Calculated properties

iPrOH adsorbed on bare TiN(111), ending in Ti, coverage 1.08 per nm², reacted: split into C3H7O (on Ti) and H (on Ti), 1 O-H bond opened
functional: r2SCAN+rVV10
remark: this method missed its lab check; the slab's magnetism is unchecked; the slab's magnetism is probably much exaggerated; other products may be lower
energy of reactive adsorption from the gas phase, negative for exothermic adsorption: -4.44 eV

the gas-phase dissociation AlCpH → AlH + Cp
functional: B2GP-PLYP-D3(BJ)//ωB97X-D3(BJ)
remark: not checked against measurements
D_0: 2.15 eV

reaction Ta((CH3)3CN)(CH3NCH2)(N(CH3)2)2* → Ta((CH3)3CN)(N(CH3)2)2* + CH3NCH2* on Si-terminated TaSi2(10-12)
functional: rev-vdW-DF2
remark: this method missed its lab check
activation energy (Ea) relative to the adsorbed reactant state: 0.78 eV

gaseous InHI, name: hydridoiodoindium
functional: ωB97M-V without VV10//ωB97X-D3(BJ)
remark: not checked against measurements
mean static electronic polarizability ⟨α⟩: 12.3 Å3

4H-SiC [P6_3mc, hexagonal], point defect Os(Si), on the hexagonal site of Si, net spin 0 μB at charge 0 and 1 μB at charge -1
functional: HISS
remark: such values missed their lab check
Franck–Condon relaxation energy in charge state 0 after a vertical transition from charge state -1: 0.31 eV
Huang-Rhys parameter for charge state 0, from the relaxed geometry of charge state -1: 3.6
effective vibrational quantum ħΩ at charge 0 along the generalized coordinate Q between charge states 0 and -1: 77 meV
Franck–Condon relaxation energy in charge state -1 after a vertical transition from charge state 0: 0.29 eV
Huang-Rhys parameter for charge state -1, from the relaxed geometry of charge state 0: 3.5
effective vibrational quantum ħΩ at charge -1 along the generalized coordinate Q between charge states 0 and -1: 75 meV

amorphous InGaZnO4 generated with a cooling rate of 3 K/ps, Ga atom (bonded to 4 O; 1.87 Å from the defect) at an O vacancy (charge +2; the missing O was bonded to 2 Ga and 1 Zn; nearest metals Ga at 1.9 Å, Ga at 2.0 Å, Zn at 2.7 Å, Zn at 2.8 Å and Zn at 3.2 Å)
functional: LAK on r2SCAN geometries
remark: such values missed their lab check; a learned potential made the glass
⁷¹Ga quadrupolar coupling constant C_Q: 24.7 MHz

one Sr atom on suspended single-layer h-BN with a double vacancy
functional: RPBE on r2SCAN+rVV10 geometries
remark: the same calculation in r2SCAN+rVV10 missed its lab check
E_bind at the most favourable binding site, free-atom reference, positive when bound: 5.53 eV
ETS − E_free atom for penetration through the sheet: -1.79 eV
energy of the lowest-energy site referenced to the adatom on the pristine sheet: -5.67 eV
energy of the penetration transition state referenced to the adatom on the pristine sheet: -1.93 eV

a-SiO2, one Xe atom, at one cell's lowest site, centred 3.07 Å from the nearest atom of the undisturbed glass, closest contact Xe to O 3.18 Å, at rest
functional: r2SCAN+rVV10
remark: a learned potential made the glass
QTAIM charge of Xe: 0.05 e
Δr_max of the host atoms: 0.13 Å
strain energy of the glass network: 0.08 eV

parallel bilayer of BN in Ab Ab stacking, under a vertical pressure of 4 GPa, sites lettered from the bottom, anions in capitals
functional: rev-vdW-DF2
remark: not checked against measurements; sensitive to the choice of valence shells
energy (enthalpy) relative to Ab Bc stacking: 60.91 meV per unit cell
interlayer spacing d (between the facing atomic planes): 3.277 Å

the aqueous half-reaction [MoO2(H2O)4]²⁺ + e⁻ ⇌ [MoO(OH)2(H2O)3]⁺
functional: ωB97M-V/SMD//B3LYP-D4 with no outer waters and a literature proton hydration energy
remark: this method missed its lab check; the method's mean absolute error on like measurements is 0.49 V
standard redox potential (vs. SHE): 1.19 V

indium gallium oxide (amorphous, 1 In per 1 Ga), In atom (bonded to 6 O; 3.63 Å from the defect) at an O vacancy (charge 0; the missing O was bonded to 3 In; nearest metals In at 1.8 Å, In at 2.0 Å, In at 2.0 Å, Ga at 3.2 Å and In at 3.6 Å)
functional: LAK on r2SCAN geometries
remark: such values missed their lab check, which had only other elements; a learned potential made the glass
¹¹⁵In quadrupolar coupling constant C_Q: -403 MHz

adlayer of MoCp on Si-terminated hexagonal MoSi2(10-11), 1.07 nm² cell
functional: rev-vdW-DF2
remark: not checked against measurements
adsorbate formation energy averaged over the layer, 0.9 nm⁻², with chemical potentials set by Mo(s), CH4(g) and H2(g): 4.26 eV
adsorbate formation energy averaged over the layer, 1.9 nm⁻², with chemical potentials set by Mo(s), CH4(g) and H2(g): 4.32 eV
adsorbate formation energy averaged over the layer, 2.8 nm⁻², with chemical potentials set by Mo(s), CH4(g) and H2(g): 4.37 eV

Si(110), with one H on each top Si atom, etch step Cl2(g) → Cl (on a further H) + Cl (on the site's own Si and its neighbour Si), with the surface's Si-Si (the named bond) and Si-H parted, which frees HCl (the first reaction of Cl2 near the Si-Si chain bond of (*Si)(*SiH)SiCl2; once the site has reacted with 1 HCl), 1.25 nm² cell
functional: r2SCAN+rVV10
remark: not checked against measurements
energy of adsorption before reaction (negative = favourable): -0.26 eV
product energy minus the sum of the isolated reactant energies: -0.74 eV

bcc Mo Σ3 (112)[1-10] symmetric tilt grain boundary containing Pd solute, one solute atom per 0.73 nm²
functional: r²SCAN
remark: this method missed its lab check
E_seg at the most favorable segregation site, relative to a substitutional site in bulk Mo (negative if bound): -0.52 eV

bare Ru(0001), reaction RuCpEt(CO)2 → Ru(C5H5)Et(CO)* + CO* (RuCpEt(CO)2 = dicarbonyl(cyclopentadienyl)(ethyl)ruthenium) at a full inhibitor layer of acetic acid (bound by AcOH → C2H3O2* + ½ H2; 7.6 per nm²), less one molecule per cell,, 1.57 nm² cell, gas at 10 Pa
functional: transition-state theory on r2SCAN+rVV10
remark: not checked against measurements; a structure isn't fully relaxed; from a constrained structure, not a true saddle; the final products' energy is unknown; with estimated vibrations
lg(r_net / s⁻¹) per site, competing pathways excluded, T = 150 °C: -25.9
lg(r_net / s⁻¹) per site, competing pathways excluded, T = 250 °C: -21.5
lg(r_net / s⁻¹) per site, competing pathways excluded, T = 350 °C: -18.5

SiCl3N(CH3)2* → N(CH3)2* + SiCl3* on Ni-terminated δ-Ni2Si(100) (b < a < c)
functional: RPBE//rev-vdW-DF2
remark: DFT didn't follow the whole path
activation energy (Ea) relative to the adsorbed reactant state: 1.07 eV
apparent activation energy relative to the gas-phase reactant: 1.11 eV

scandium-doped wurtzite AlN (41.7% of cation sites), (0001) film at -3% biaxial strain, one quasi-random Al28Sc20N48 cell, single domain
functional: DFT-LDA
remark: not checked against measurements
piezoelectric charge constant d33,f of a clamped film, perpendicular to the film plane: 8.68 pm/V

tetragonal Hf0.5Zr0.5O2 in P42/nmc with non-compensating O vacancies at 1.56% of the O sites, clamped to the polar phase's (111) plane at 0% biaxial strain, in its own lowest orientation, one quasi-random Hf16Zr16O63 cell
functional: r²SCAN
remark: the same calculation in r2SCAN+rVV10 missed its lab check
⟨ε^S⟩, static relative permittivity: 76.7
strain-clamped static relative permittivity normal to the film, c axis at about 55° to the normal: 84.6
smallest principal value of εr^S (static): 17.7
intermediate principal static dielectric constant at constant strain: 91.7
ε_max^S (static, largest principal value): 120.7

Ni(EtCp)2 adsorbed on Al/Ni-terminated NiAl(110)
functional: rev-vdW-DF2
r_max(C–C), adsorbate-internal bonds: 1.53 Å
longest nickel-carbon bond length in the adsorbate: 2.16 Å

gas-phase reaction between ScCl3 and SiH2 yielding the insertion product Sc(SiH2Cl)Cl2
functional: r2SCAN-D4//ωB97X-D3(BJ)
remark: the same calculation in ωB97M-V missed its lab check on transition metals' reaction enthalpies; the bond is only partly broken in the product
ΔHr(T = 298 K): -181.9 kJ mol⁻¹

amorphous In-Ga-Zn oxide (In:Ga:Zn = 2:2:1), In atom (bonded to 5 O; to 6 O without the defect; 3.58 Å from the defect) at interstitial H (charge -1; as H on metal; nearest metals Zn at 1.6 Å, In at 2.3 Å, In at 2.6 Å, Ga at 3.4 Å and In at 3.6 Å)
functional: LAK on r2SCAN geometries
remark: such values missed their lab check, which had only other elements; a learned potential made the glass; usually not the lowest form at this charge
¹¹⁵In quadrupolar coupling constant C_Q: 318 MHz

hydroxylated monoclinic HfO2(001), with 7.6 bridging OH per nm², band of the symmetric Si-C stretch of CH3 bonded to Si (one mode per cell) at the reacting site after the step O-H* + SiMe3(NMe2) → O-SiMe3* + HNMe2, 1.1 nm² cell
functional: r2SCAN+rVV10
remark: the product may have lower forms
d_avg of the bonds involved in the stretching mode: 1.868 Å
Cartesian interatomic force constant along the bond: 14.7 eV/Å²

fluorinated wurtzite ZnO(10-10), with 11.9 F per nm², reaction Zn* + 2 F* + Hdmae(g) → Zn vacancy + ZnF(dmae)(g) + HF(g) (dmae = 2-dimethylaminoethoxide) at a top Zn atom (originally bonded to 4 F and 1 O), 1.34 nm² cell
functional: ωB97M-V//r2SCAN+rVV10
remark: r2SCAN+rVV10 missed its lab check on which materials etch; the surface is metastable, as it has a lower form
overall energy of reaction per atom etched: 2.38 eV

gas-phase reaction HfCpCl3 + SiH3NHSiH3 → Hf(N(SiH3)2)Cl3 + CpH, second reactant: a molecular model of an imide bridge; surface modeled: silicon nitride
functional: PBE0-D3(BJ)//ωB97X-D3(BJ)
remark: not checked against measurements
ΔHr(T = 298 K): 74.7 kJ mol⁻¹